DFT results

ωB97X-D3(BJ) run on gaseous Ru(CO)2(PMe3)⁺, doublet, cation of: dicarbonyl(trimethylphosphine)ruthenium finished: Hirshfeld spin population on the trimethylphosphine ligand = 0.01
ωB97X-D3(BJ) run on gaseous MoCl2(PMe3)⁻, sextet, anion of: dichloro(trimethylphosphine)molybdenum (remark: a ground state's spin is unsure) finished: Hirshfeld spin population on the trimethylphosphine ligand = 0.36